First-principles data

Al substituting for Mg in MgRh4Zn2In [P4/mmm] (1 in 4) was studied in r²SCAN, where its substitutional energy equals -1.65 eV.
As substituting for Sn in Ti5Sn3 [P63/mcm] (1 in 12) was studied in HSE06 (remark: doubtful: it includes the strain energy of another functional's geometry), where its substitutional energy equals -1.39 eV.